r2SCAN+rVV10 gives the 5-cation-layer CeO2(111) slab (fluorite, Fm-3m) in vacuum (2 added O (peroxo) per side per 51 Å² cell) (remark: not checked against measurements) a cation-plane spacing d(1–2), numbered from the outermost plane, mean of top and bottom of 3.135 Å and a cation-plane spacing d(2–3), numbered from the outermost plane, mean of top and bottom of 3.135 Å. r2SCAN+rVV10 gives a vacuum-separated Hf0.5Zr0.5O2 (112) slab containing 7 cation planes and constructed from the tetragonal structure (space group P42/nmc) (indices defined for lattice constants 3.6, 3.6, 5.2 Å, hafnium and zirconium occupying alternate planes, nothing adsorbed) (remark: not checked against measurements; it may have no barrier to the lower form; only metastable) an interlayer spacing between cation layers 1 and 2 (numbered from the surface with the higher vacuum level) of 1.483 Å, an interlayer spacing between cation layers 2 and 3 (numbered from the surface with the higher vacuum level) of 2.069 Å, an interlayer spacing between cation layers 3 and 4 (numbered from the surface with the higher vacuum level) of 1.815 Å, an interlayer spacing between cation layers 4 and 5 (numbered from the surface with the higher vacuum level) of 1.732 Å, an interlayer spacing between cation layers 5 and 6 (numbered from the surface with the higher vacuum level) of 2.089 Å and an interlayer spacing between cation layers 6 and 7 (numbered from the surface with the higher vacuum level) of 1.470 Å. r2SCAN+rVV10 gives a (110)-cut slab of alpha-PbO2-type TiO2 (Pbcn) with 4 cationic layers and vacuum on both sides (H2O adsorbed on both surfaces at 2 per 35 Å² each, indexed to lattice parameters 4.5, 5.5 and 4.9 Å) (remark: not checked against measurements) a cation-plane spacing d(1–2), numbered from the outermost plane, mean of top and bottom of 3.503 Å and a cation-plane spacing d(2–3), numbered from the outermost plane, mean of top and bottom of 3.500 Å. r2SCAN+rVV10 predicts that an unsupported (010) nanosheet of 10 cation layers taken from the θ polymorph of Al2O3 (C2/m) (H2O adsorbed on both surfaces at 6 per 64 Å² each, indexed to lattice parameters 11.8, 2.9 and 5.6 Å) (remark: not checked against measurements) has a cation-plane spacing d(1–2), numbered from the outermost plane, mean of top and bottom of 1.472 Å, a cation-plane spacing d(2–3), numbered from the outermost plane, mean of top and bottom of 1.441 Å, a cation-plane spacing d(3–4), numbered from the outermost plane, mean of top and bottom of 1.462 Å, a cation-plane spacing d(4–5), numbered from the outermost plane, mean of top and bottom of 1.443 Å and a cation-plane spacing d(5–6), numbered from the outermost plane, mean of top and bottom of 1.459 Å. r2SCAN+rVV10 gives a slab model of the orthorhombic Pca21 ZrO2 (101) surface (free-standing, 6 cation layers) (polar axis along c, 1×2 supercell, 1 O²⁻ transferred from the negative to the positive surface per 74 Å²) (remark: not checked against measurements) an interlayer spacing between cation layers 1 and 2 (numbered from the positively polarized surface) of 1.612 Å.